Simulation summary

Within DD-r2SCAN, hafnium-site aluminum in hafnium zirconate [Pc, No. 7] (atomically ordered alloy, global-minimum geometry for each charge state q) (remark: not checked against measurements) is found to have a lowest principal value of the elastic dipole (positive if it expands the crystal) (charge -1, Fermi level at the valence band top) of -7.3 eV, a middle principal value of the elastic dipole (positive if it expands the crystal) (charge -1, Fermi level at the valence band top) of -5.9 eV and a highest principal value of the elastic dipole (positive if it expands the crystal) (charge -1, Fermi level at the valence band top) of 3.2 eV.
Within DD-r2SCAN, carbon-site beryllium in 4H-carborundum [P6_3mc, No. 186] (lowest-energy configuration for each charge state) (remark: the same atoms are lower as another defect; the spin is unsure; not checked against measurements) is found to have a lowest principal value of the elastic dipole (positive if it expands the crystal) (charge 0) of 9.6 eV, a middle principal value of the elastic dipole (positive if it expands the crystal) (charge 0) of 9.6 eV and a highest principal value of the elastic dipole (positive if it expands the crystal) (charge 0) of 21.4 eV.
Hafnium-site iridium in m-hafnium dioxide (lowest-energy configuration for each charge state) was studied in HSE (remark: the supercell may bias an open shell's anisotropy; not checked against measurements), where its lowest principal value of the elastic dipole (positive if it expands the crystal) (charge 0) equals -9.2 eV, its middle principal value of the elastic dipole (positive if it expands the crystal) (charge 0) equals -1.7 eV and its highest principal value of the elastic dipole (positive if it expands the crystal) (charge 0) equals 1.6 eV.
Nitrogen-site oxygen neighboring aluminum-site gallium in aluminium nitride (lowest-energy configuration for each charge state) was studied in DD-r2SCAN (remark: not checked against measurements), where its lowest principal value of the elastic dipole (positive if it expands the crystal) (charge -1, Fermi level at the valence band top) equals 2.6 eV, its middle principal value of the elastic dipole (positive if it expands the crystal) (charge -1, Fermi level at the valence band top) equals 8.7 eV and its highest principal value of the elastic dipole (positive if it expands the crystal) (charge -1, Fermi level at the valence band top) equals 15.9 eV.
Within HSE, a vacant oxygen site in quartz (silicon dioxide) [P3_221, No. 154] (lowest-energy configuration for each charge state) (remark: not checked against measurements) is found to have a lowest principal value of the elastic dipole (positive if it expands the crystal) (charge 0) of -9.3 eV, a middle principal value of the elastic dipole (positive if it expands the crystal) (charge 0) of 0.1 eV and a highest principal value of the elastic dipole (positive if it expands the crystal) (charge 0) of 2.3 eV.
A nickel interstitial defect in monoclinic gallia (ground-state configuration along the migration path) was studied in r²SCAN (remark: a rival form or path lies close; the supercell may bias an open shell's anisotropy; not checked against measurements), where its lowest principal value of the elastic dipole (positive if it expands the crystal) (charge +1, Fermi level at the valence band top) equals 6.7 eV, its middle principal value of the elastic dipole (positive if it expands the crystal) (charge +1, Fermi level at the valence band top) equals 13.6 eV and its highest principal value of the elastic dipole (positive if it expands the crystal) (charge +1, Fermi level at the valence band top) equals 15.3 eV.
Silicon-site aluminum in β-trisilicon tetranitride (lowest-energy configuration for each charge state) was studied in DD-r2SCAN (remark: the supercell may bias an open shell's anisotropy; not checked against measurements), where its lowest principal value of the elastic dipole (positive if it expands the crystal) (charge 0) equals 5.2 eV, its middle principal value of the elastic dipole (positive if it expands the crystal) (charge 0) equals 8.2 eV and its highest principal value of the elastic dipole (positive if it expands the crystal) (charge 0) equals 11.5 eV.
Within HSE, gallium-site ruthenium in CuAu-I ordered InGaAs2 [P-4m2, No. 115] (atomically ordered alloy, global-minimum geometry for each charge state q) (remark: not checked against measurements) is found to have a lowest principal value of the elastic dipole (positive if it expands the crystal) (charge +1, Fermi level at the valence band top) of -3.0 eV, a middle principal value of the elastic dipole (positive if it expands the crystal) (charge +1, Fermi level at the valence band top) of -0.8 eV and a highest principal value of the elastic dipole (positive if it expands the crystal) (charge +1, Fermi level at the valence band top) of -0.8 eV.
Within DD-r2SCAN, a hydrogen interstitial defect neighboring aluminum-site magnesium in theta-aluminium oxide [C2/m, No. 12] (lowest-energy configuration for each charge state) (remark: the pair may not be bound; not checked against measurements) is found to have a lowest principal value of the elastic dipole (positive if it expands the crystal) (charge -2, Fermi level at the valence band top) of 12.6 eV, a middle principal value of the elastic dipole (positive if it expands the crystal) (charge -2, Fermi level at the valence band top) of 13.7 eV and a highest principal value of the elastic dipole (positive if it expands the crystal) (charge -2, Fermi level at the valence band top) of 18.7 eV.
A niobium interstitial defect in elemental silicon (lowest-energy configuration for each charge state) was studied in DD-r2SCAN, where its lowest principal value of the elastic dipole (positive if it expands the crystal) (charge 0) equals 4.2 eV, its middle principal value of the elastic dipole (positive if it expands the crystal) (charge 0) equals 4.2 eV and its highest principal value of the elastic dipole (positive if it expands the crystal) (charge 0) equals 5.7 eV.
Within DD-r2SCAN, a hydrogen interstitial defect neighboring gallium-site boron in gallium(III) nitride (lowest-energy configuration for each charge state) (remark: not checked against measurements) is found to have a lowest principal value of the elastic dipole (positive if it expands the crystal) (charge +1, Fermi level at the valence band top) of -13.6 eV, a middle principal value of the elastic dipole (positive if it expands the crystal) (charge +1, Fermi level at the valence band top) of -9.5 eV and a highest principal value of the elastic dipole (positive if it expands the crystal) (charge +1, Fermi level at the valence band top) of 5.5 eV.
An oxygen–germanium divacancy in hexagonal germanium oxide (lowest-energy configuration for each charge state) was studied in DD-r2SCAN (remark: the supercell may bias an open shell's anisotropy; not checked against measurements), where its lowest principal value of the elastic dipole (positive if it expands the crystal) (charge +1, Fermi level at the valence band top) equals -15.0 eV, its middle principal value of the elastic dipole (positive if it expands the crystal) (charge +1, Fermi level at the valence band top) equals -0.3 eV and its highest principal value of the elastic dipole (positive if it expands the crystal) (charge +1, Fermi level at the valence band top) equals 4.1 eV.
Within r²SCAN, Ge on Zr's site next to interstitial F in monoclinic ZrO2 [P21/c] (in its lowest form at each charge) (remark: not checked against measurements) is found to have a lowest principal value of the elastic dipole (positive if it expands the crystal) (charge -3, Fermi level at the valence band top) of 10.2 eV, a middle principal value of the elastic dipole (positive if it expands the crystal) (charge -3, Fermi level at the valence band top) of 17.1 eV and a highest principal value of the elastic dipole (positive if it expands the crystal) (charge -3, Fermi level at the valence band top) of 25.9 eV.
Within HSE, a vacant zinc site neighboring antisite gallium on the zinc sublattice in indium gallium zinc oxide [P2/m, No. 10] (cation-ordered structure, lowest-energy configuration for each charge state) (remark: not checked against measurements) is found to have a lowest principal value of the elastic dipole (positive if it expands the crystal) (charge -1, Fermi level at the valence band top) of -5.4 eV, a middle principal value of the elastic dipole (positive if it expands the crystal) (charge -1, Fermi level at the valence band top) of -1.9 eV and a highest principal value of the elastic dipole (positive if it expands the crystal) (charge -1, Fermi level at the valence band top) of -0.9 eV.
Within RPBE, aluminum-site chromium in L12 scandium trialuminide (remark: not checked against measurements) is found to have a lowest principal value of the elastic dipole (positive if it expands the crystal) of 0.6 eV, a middle principal value of the elastic dipole (positive if it expands the crystal) of 0.6 eV and a highest principal value of the elastic dipole (positive if it expands the crystal) of 1.0 eV.